First-principles data

At the PBE0 level, a hafnium–zirconium defect pair (Hf$_\text{Si}$–Zr$_\text{Si}$) in α-quartz silicon dioxide shows a (+1/0) defect level above the top of the valence band of 1.07 eV and a (0/-1) defect level above the top of the valence band of 7.41 eV.
At the HSE06 level, the (101̄0) Sm₃MnAlS₇ surface [P6₃, no. 173] (top layer a half layer of Mn, then 2 S, from the bulk band edges) (remark: 4f levels left out) shows an electron affinity of 2.65 eV.
At the r2SCAN level, a neutral missing zirconium atom (v$_\text{Zr}$) in CSiZr$_3$ [Cmcm] (Wyckoff position 8f (0, 0.37, 0.05), in the Zr-rich limit) shows an E$_{form}$ of 4.61 eV.
At the r²SCAN+rVV10 level, manganese iron telluride (MnFeTe$_2$) [P-4m2] shows an area-normalized exfoliation energy of 19.3 meV Å⁻², an E$_{exf}$ per atom of 82 meV/atom and an ionization potential (IP) of the isolated layer of 5.15 eV.
At the r2SCAN level, the (21-2) surface plane of niobium sulfide (Nb$_3$S$_5$) [P1] (NbS$_5$-terminated, with 5 Nb beneath and, on the other side, terminated by 5 S, with 5 Nb beneath) shows a γ$_{avg}$ of 1.33 J m⁻² and an azimuthally averaged mean surface stress (tensile > 0) of 0.5 N/m.
According to r²SCAN with HSE06 band edges, a missing sulfur atom (v$_\text{S}$) in AsGaSZn [R3m] (at the allowed chemical potentials that minimize its formation energy) (remark: further charges may be stable) has a charge-state +2 formation energy (E$_F$ at the VB maximum) of 0.85 eV, a charge-state +1 formation energy (E$_F$ at the VB maximum) of 1.48 eV, a charge-state 0 formation energy (E$_F$ at the VB maximum) of 1.69 eV, a charge-state -1 formation energy (E$_F$ at the VB maximum) of 3.29 eV, a charge-state -2 formation energy (E$_F$ at the VB maximum) of 4.74 eV and a charge-state -3 formation energy (E$_F$ at the VB maximum) of 7.14 eV.
According to HSE06, interstitial F in CaF2 [Fm-3m] (remark: the host may rearrange around F_i(+1); another spin is within 0.1 eV) has a total magnetic moment in charge state +1 of 0 μ_B.
According to r²SCAN with HSE06 band edges, Co on Ge's site in diamond-cubic Ge [Fd-3m] (remark: further charges may be stable) has a number of unpaired electrons in the 0 charge state of 1 and a number of unpaired electrons in the -1 charge state of 2.
At the r2SCAN level, the (0001) surface plane of titanium oxide (Ti$_3$O$_2$) [R-3c] (O-terminated, with 3 Ti beneath) shows a vertical relaxation of surface oxygen (negative towards the centre of the slab) of -0.22 Å.
At the r2SCAN level, the (100) surface of Ca4Ti4O11 [P1] (ending in 2 O over O) shows a WF of 3.61 eV.
According to r²SCAN with HSE06 band edges, Se vacancy in PtGeSe [Pca21] (in the growth that favours it most) (remark: further charges may be stable) has a charge-state +2 formation energy (E$_F$ at the VB maximum) of 0.96 eV, a charge-state +1 formation energy (E$_F$ at the VB maximum) of 1.63 eV and a charge-state 0 formation energy (E$_F$ at the VB maximum) of 2.16 eV.
At the HSE06 level, a lanthanum–oxygen divacancy (v$_\text{La}$–v$_\text{O}$) in hexagonal lanthana [P-3m1] (remark: the host may rearrange around v_La–v_O(+2); a lower state of v_La–v_O(+2) may be missing) shows a total magnetic moment in charge state +2 of 1 μ_B.